Calculated properties

TiVSi<sub>4</sub>(0 1 0) surface (No. 11), 5.3 Å slab
functional: DFT-PBEsol
remark: doubtful: it includes the strain energy of another functional's geometry
surface energy: 1.83 J/m2